DFT results

| crystal | system | method | remark | calculated change in the band gap on doping (between the host-like band edges) [eV] |
|---|---|---|---|---|
| GaN (P63mc) with Al on 2.78% of the Ga sites (1.2×10²¹ cm⁻³) | periodic array of neutral dopants, at the undoped r2SCAN lattice, no spin-orbit coupling | LAK on r2SCAN geometries | the same calculation in HSE06 missed its lab check | 0.046 |